Computed values

When H2 adsorbed on AlN(0001), with NH2 on three in four of the top Al atoms and NH3 on the rest, carrying the product of N-H* + Ru(EtCp)(NC4H4) → N-Ru(EtCp)* + pyrrole (in-plane cell area 1.00 nm², pressure of the gas 10 Pa) is calculated with transition-state theory on optB88-vdW//r2SCAN+rVV10 (remark: not checked against measurements; the polar slab has an unscreened field; the precursor's own reaction is doubtful), the log10 of the equilibrium fractional coverage by the intact molecule, ignoring reactions (250 °C) is -7.1.

When bis(2,4-dimethylpentadienyl)ruthenium adsorbed on a full inhibitor layer of aniline (bound by aniline → C6H6N* + ½ H2; 5.4 per nm²), less one molecule per cell, on bare Cu(111) (1.48 nm² cell, gas at 10 Pa) is calculated with transition-state theory on optB88-vdW//r2SCAN+rVV10 (remark: not checked against measurements; with estimated vibrations), the log10 of the equilibrium fractional coverage by the intact molecule, ignoring reactions (250 °C) is -8.6.

When Hf(NO3)4 adsorbed on a full inhibitor layer of bis(dimethylamino)dimethylsilane (bound by SiMe2(NMe2)2 + H* → SiC4H12N* + C2H7N; 1.7 per nm²) on amorphous HfO2 with 6.7 OH per nm² (1.19 nm² cell, gas at 10 Pa) is calculated with transition-state theory on HSE06-D3(BJ)//r2SCAN+rVV10 (remark: not checked against measurements; one patch of a glass that a learned potential made; with estimated vibrations), the log10 of the equilibrium fractional coverage by the intact molecule, ignoring reactions (250 °C) is -8.4.

When (cyclopentadienyl)tris(dimethylamido)hafnium adsorbed on a full inhibitor layer of butanethiol (bound by BuSH → C4H9S* + ½ H2; 6.1 per nm²) on bare W(110) surface (in-plane cell area 1.48 nm², pressure of the gas 10 Pa) is calculated with transition-state theory on r2SCAN+rVV10 (remark: not checked against measurements; with estimated vibrations), the log10 of the equilibrium fractional coverage by the intact molecule, ignoring reactions (250 °C) is -11.0.

When MoO2Cl2 adsorbed on a full inhibitor layer of pinacolborane (bound by HBpin + H* → BC6H12O2* + H2; 2.7 per nm²) on amorphous Al2O3 with 7.2 OH per nm² (1.11 nm² cell, gas at 10 Pa) is calculated with transition-state theory on HSE06-D3(BJ)//r2SCAN+rVV10 (remark: not checked against measurements; one patch of a glass that a learned potential made; the slab has a lower form; with estimated vibrations), the log10 of the equilibrium fractional coverage by the intact molecule, ignoring reactions (400 °C) is -8.0.

When H2 adsorbed on a full inhibitor layer of butyltrihydroxysilane (bound by Si(nBu)(OH)3 + NH2* → SiC4H11O3* + NH3; 3.4 per nm²) on a-Si3N4 surface bearing 4.3 NH2 groups and 4.3 NH groups per nm² (in-plane cell area 1.16 nm², pressure of the gas 10 Pa) is calculated with transition-state theory on rev-vdW-DF2//r2SCAN+rVV10 (remark: r2SCAN+rVV10 missed its lab check on layers' densities and losses; one patch of a glass that a learned potential made; the slab has a lower form), the log10 of the equilibrium fractional coverage by the intact molecule, ignoring reactions (250 °C) is -8.8.

When tris(tert-butoxy)(hydroxy)silane adsorbed on a full inhibitor layer of (dimethylamino)trimethylsilane (bound by SiMe3(NMe2) + H* → SiC3H9* + C2H7N; 2.8 per nm²) on a-SiO2 with a surface OH coverage of 4.1 per nm² (in-plane cell area 1.45 nm², pressure of the gas 10 Pa) is calculated with transition-state theory on HSE06-D3(BJ)//r2SCAN+rVV10 (remark: not checked against measurements; one patch of a glass that a learned potential made; the slab has a lower form; with estimated vibrations), the log10 of the equilibrium fractional coverage by the intact molecule, ignoring reactions (250 °C) is -8.9.

We ran transition-state theory on r2SCAN+rVV10 on tricarbonyl(trimethylenemethane)ruthenium adsorbed on a full inhibitor layer of p-toluidine (bound by toluidine → C7H8N* + ½ H2; 5.6 per nm²) on bare (100) face of TiN (in-plane cell area 1.78 nm², pressure of the gas 10 Pa) (remark: not checked against measurements; its electronic state is in doubt; with estimated vibrations) and found that its log10 of the equilibrium fractional coverage by the intact molecule, ignoring reactions (250 °C) is -10.9.

When MoO2Cl2 adsorbed on a full inhibitor layer of (dimethylamino)trimethylsilane (bound by SiMe3(NMe2) → SiC5H14N* + ½ H2; 2.2 per nm²) on bare Ru(10-10) surface (in-plane cell area 0.92 nm², pressure of the gas 10 Pa) is calculated with transition-state theory on optB88-vdW//r2SCAN+rVV10 (remark: not checked against measurements; its electronic state is in doubt; r2SCAN+rVV10's magnetism here may be an artefact; with estimated vibrations), the log10 of the equilibrium fractional coverage by the intact molecule, ignoring reactions (400 °C) is 0.0.

We ran transition-state theory on rev-vdW-DF2//r2SCAN+rVV10 on tetrakis(dimethylamido)hafnium adsorbed on a full inhibitor layer of aniline (bound by aniline + OH* → C6H6N* + H2O; 3.3 per nm²) on hydroxyl-covered hexagonal La2O3(0001) (OH coverage 10.0 nm⁻²) (in-plane cell area 1.20 nm², pressure of the gas 10 Pa) (remark: not checked against measurements; the slab has a lower form; the surface has many forms, and lower ones may exist; with estimated vibrations) and found that its log10 of the equilibrium fractional coverage by the intact molecule, ignoring reactions (250 °C) is -9.7.

We ran transition-state theory on rev-vdW-DF2//r2SCAN+rVV10 on tetrakis(dimethylamido)hafnium adsorbed on a full inhibitor layer of butanethiol (bound by BuSH + OH* → C4H9S* + H2O; 5.5 per nm²) on hydroxylated wurtzite ZnO(0001), with 5.6 bridging OH per nm² (1.44 nm² cell, gas at 10 Pa) (remark: not checked against measurements; the polar slab has an unscreened field; with estimated vibrations) and found that its log10 of the equilibrium fractional coverage by the intact molecule, ignoring reactions (250 °C) is -11.5.

When MoO2Cl2 adsorbed on a full inhibitor layer of (dimethylamino)trimethylsilane (bound by SiMe3(NMe2) + H* → SiC3H9* + C2H7N; 2.3 per nm²) on hydroxylated rutile SnO2(110) surface, terminal OH density 4.7 nm⁻² and bridging OH density 4.7 nm⁻² (in-plane cell area 1.29 nm², pressure of the gas 10 Pa) is calculated with transition-state theory on r2SCAN+rVV10 (remark: not checked against measurements; sensitive to the slab's thickness; with estimated vibrations), the log10 of the equilibrium fractional coverage by the intact molecule, ignoring reactions (400 °C) is -10.5.

When tetrakis(dimethylamido)hafnium adsorbed on a full inhibitor layer of butanethiol (bound by BuSH → C4H9S* + H*; 2.5 per nm²) on bare (100) face of TiC (in-plane cell area 1.21 nm², pressure of the gas 10 Pa) is calculated with transition-state theory on r2SCAN+rVV10 (remark: not checked against measurements; with estimated vibrations), the log10 of the equilibrium fractional coverage by the intact molecule, ignoring reactions (250 °C) is -7.3.

When H2 adsorbed on a full inhibitor layer of butylphosphonic acid (bound by BuPO3H2 + OH* → PC4H10O3* + H2O; 1.4 per nm²) on OH-terminated a-WO3 (4.1 OH/nm²) as a model for tungsten native oxide (in-plane cell area 1.46 nm², pressure of the gas 10 Pa) is calculated with transition-state theory on HSE06-D3(BJ)//r2SCAN+rVV10 (remark: r2SCAN+rVV10 missed its lab check on layers' densities and losses; one patch of a glass that a learned potential made), the log10 of the equilibrium fractional coverage by the intact molecule, ignoring reactions (250 °C) is -8.1.

When MoO2Cl2 adsorbed on a full inhibitor layer of hexanethiol (bound by HexSH → C6H13S* + ½ H2; 5.9 per nm²), less one molecule per cell, on bare Mo(110) surface (in-plane cell area 1.54 nm², pressure of the gas 10 Pa) is calculated with transition-state theory on rev-vdW-DF2//r2SCAN+rVV10 (remark: not checked against measurements; it binds more strongly between the inhibitors; the adsorbed precursor is ionized, so this holds only at about one per cell; the reference layer relaxed to a lower form; with estimated vibrations), the log10 of the equilibrium fractional coverage by the intact molecule, ignoring reactions (400 °C) is -8.0.

When bis(ethylcyclopentadienyl)ruthenium adsorbed on a full inhibitor layer of aniline (bound by aniline + OH* → C6H6N* + H2O; 4.3 per nm²) on a-InGaZnO4 with a surface OH coverage of 6.9 per nm² (in-plane cell area 1.16 nm², pressure of the gas 10 Pa) is calculated with transition-state theory on rev-vdW-DF2//r2SCAN+rVV10 (remark: not checked against measurements; one patch of a glass that a learned potential made; the slab has a lower form; with estimated vibrations), the log10 of the equilibrium fractional coverage by the intact molecule, ignoring reactions (250 °C) is -8.8.

We ran transition-state theory on optB88-vdW//r2SCAN+rVV10 on bis(ethylcyclopentadienyl)ruthenium adsorbed on a full inhibitor layer of (dimethylamino)trimethylsilane (bound by SiMe3(NMe2) + H* → SiC3H9* + C2H7N; 3.3 per nm²), less one molecule per cell, on Si0.5Ge0.5(100) surface with each dimer's Si bearing OH and its Ge bearing H, on alternate sides of the dimer row (in-plane cell area 1.22 nm², pressure of the gas 10 Pa) (remark: not checked against measurements; one random arrangement of the alloy; with estimated vibrations) and found that its log10 of the equilibrium fractional coverage by the intact molecule, ignoring reactions (250 °C) is -3.3.

We ran transition-state theory on optB88-vdW//r2SCAN+rVV10 on bis(ethylcyclopentadienyl)ruthenium adsorbed on a full inhibitor layer of aniline (bound by aniline → C6H6N* + ½ H2; 2.4 per nm²), less one molecule per cell, on bare Ta(110) surface (in-plane cell area 1.23 nm², pressure of the gas 10 Pa) (remark: not checked against measurements; with estimated vibrations) and found that its log10 of the equilibrium fractional coverage by the intact molecule, ignoring reactions (250 °C) is 0.0.